Computed values

GaSr [Pnma] by DFT-r2SCAN → Bader volume averaged over Sr sites 23.6 Å3, Bader volume averaged over Ga sites 39.1 Å3
Bi2V3S6 [P63/mcm] by DFT-r2SCAN → Bader volume averaged over Bi sites 34.6 Å3, Bader volume averaged over V sites 9.2 Å3, Bader volume averaged over S sites 22.5 Å3
CaPd2Ga [P63/mmc] by DFT-r2SCAN → Bader volume averaged over Ca sites 13.7 Å3, Bader volume averaged over Pd sites 23.0 Å3, Bader volume averaged over Ga sites 17.6 Å3
K$_7$O$_2$Cl$_3$ [I4/mmm] by r2SCAN+rVV10 → Bader volume averaged over K sites 22.2 Å3, Bader volume averaged over O sites 19.5 Å3, Bader volume averaged over Cl sites 42.6 Å3
TaTe$_4$I [P$\bar{1}$] by r2SCAN+rVV10 → Bader volume averaged over Ta sites 14.7 Å3, Bader volume averaged over Te sites 34.9 Å3, Bader volume averaged over I sites 41.7 Å3
Ag$_2$BaSiTe$_2$Se$_2$ [C2] by r2SCAN+rVV10 → Bader volume averaged over Ag sites 22.7 Å3, Bader volume averaged over Ba sites 27.7 Å3, Bader volume averaged over Si sites 11.5 Å3, Bader volume averaged over Te sites 38.2 Å3, Bader volume averaged over Se sites 33.1 Å3
Zn$_3$Pt$_3$Pd$_2$ [Immm] by DFT-r2SCAN → Bader volume averaged over Pd sites 15.0 Å3, Bader volume averaged over Pt sites 18.1 Å3, Bader volume averaged over Zn sites 10.4 Å3
Ga$_2$ZnPt$_4$Sc [P4/mmm] by DFT-r2SCAN → Bader volume averaged over Sc sites 9.2 Å3, Bader volume averaged over Pt sites 19.8 Å3, Bader volume averaged over Zn sites 10.5 Å3, Bader volume averaged over Ga sites 11.6 Å3
Y3HfFe8 [R3m] by DFT-r2SCAN → Bader volume averaged over Y sites 14.8 Å3, Bader volume averaged over Hf sites 16.3 Å3, Bader volume averaged over Fe sites 16.4 Å3
WCrBiO$_6$ [P4$_2$nm] by r2SCAN+U → Bader volume averaged over Bi sites 16.6 Å3, Bader volume averaged over Cr sites 8.1 Å3, Bader volume averaged over W sites 8.8 Å3, Bader volume averaged over O sites 12.9 Å3
GaTl$_2$F$_5$ [Cmcm] by DFT-r2SCAN → Bader volume averaged over Tl sites 29.4 Å3, Bader volume averaged over Ga sites 6.4 Å3, Bader volume averaged over F sites 14.6 Å3
Hg2CrPaO6 [#148] by r2SCAN+U → Bader volume averaged over Hg sites 18.1 Å3, Bader volume averaged over Cr sites 7.7 Å3, Bader volume averaged over Pa sites 15.1 Å3, Bader volume averaged over O sites 11.9 Å3